Calculated properties

BaMgAu2Zn2 (P-3m1), (10-10) surface, 15.6 Å film / optB88-vdW (remark: doubtful: it includes the strain energy of another functional's geometry) / γ_surf 1.3 J/m^2
Al2RhRu2Ta (P4mm), point defect V(Ru)^0 (site 3 of 4), supercell size: 48 atoms, reference: pure elements / r2SCAN (remark: doubtful) / E_form 1.7 eV
HfSTe (P2/m), two-dimensional structure, layer number N = 1 / r2SCAN+D3(BJ) / enthalpy of formation -1.3 eV atom⁻¹
Sc9In3O2 (P-3m1), N substituting for O, 1 in 4 / PBEsol / energy of substitution 1.8 eV
Sr2TeH2 (I4/mmm), (1 0 0) facet, 8.2 Å thick layer / mBEEF / ionization energy 2.7 eV
Al3IrLa (I4mm) / MACE-MPA-0 (machine-learned potential) / lowest Γ-point phonon frequency excluding acoustic modes (imaginary reported as negative) 68.94 cm⁻¹
YScInAl (P4mm), neutral Sc vacancy, 32-atom cell / PBEsol / electronic DOS in a window of about ±0.4 eV centered on the Fermi energy 0.607 states/eV per atom
InCuY (P-62m), (10-10) facet, 6.4 Å thick layer / SG4 / work function 3.1 eV
FeGaCu2S4 (C2) / r2SCAN (remark: doubtful: two programs disagree under PBEsol) / mean separation ⟨d⟩ between gallium and its 4 closest neighbors 2.290 Å
Ga6PAs5 (C2), point defect V(As)^0 (site 3 of 3), supercell size: 36 atoms, reference: pure elements / HSE06 (remark: doubtful: it includes the strain energy of another functional's geometry) / E_form 3.9 eV
half-Heusler PtTbSb, (1 1 0) facet, 4.6 Å thick layer / PBEsol / net magnetization 2.0 Bohr magnetons per atom
VCs2F4 (I4/mmm), (1 0 0) facet, 10.6 Å thick layer / HSE03 (remark: not the ground state) / ionization energy 2.4 eV
InAlBP3 (Pmn21), Sn substituting for In, 1 in 4 / r2SCAN / lattice constant a 3.720 Å / lattice constant b 11.58 Å / lattice constant c 5.186 Å / average distance from the impurity site to the 4 nearest atoms 2.535 Å / per-atom volume change ΔV/V0 -0.505 %
Fr2HCl (R-3m), (10-10) surface, 8.2 Å film / r2SCAN / γ_surf 0.2 J/m^2
Ca2AgZn2P3 (P63/mmc), neutral Ag vacancy, 48-atom cell, from the pure elements / optPBE-vdW (remark: doubtful: it includes the strain energy of another functional's geometry) / E_form -0.3 eV
Sr2TeBr2 (P-3m1), point defect V(Br)^0, supercell size: 30 atoms, reference: pure elements / rev-vdW-DF2 / E_form 4.2 eV
In8Te2Se3S3 (Cm), two-dimensional structure, 2-layer / SevenNet-l3i5+D3(BJ) (machine-learned potential) / cleaving energy 0.3 J/m^2
BaAu4Bi (F-43m), Pt substituting for Au, 1 in 16 / r2SCAN+SOC (remark: doubtful: it includes the strain energy of another functional's geometry) / energy of substitution 0.2 eV
Ba4SbBr5 (C2/m), (110) surface, 4.7 Å film / PET-OMAD-S (machine-learned potential) / γ_surf 0.2 J/m^2
VOF (Pnma), (1 0 0) facet, 10.5 Å thick layer / r2SCAN / net magnetization 0.7 Bohr magnetons per atom
BiLu3O3 (C2/m), point defect Te(Bi), sublattice concentration 1/4 / HSE06 / computed largest eigenvalue gap in the neighborhood of the Fermi level 0.422 eV / computed energy of the lowest unoccupied state relative to the highest occupied state 0.000 eV
Mg3Hf2 (R-3m), (11-20) surface, 9.5 Å film / r2SCAN / work function 3.4 eV
natisite-type TiNa2GeO5, point defect H(i)^0, supercell size: 36 atoms, reference: pure elements / r2SCAN / E_form 2.0 eV
Si2CGe (C2), (100) surface, 6.9 Å film / HSE06 / ionization energy 5.3 eV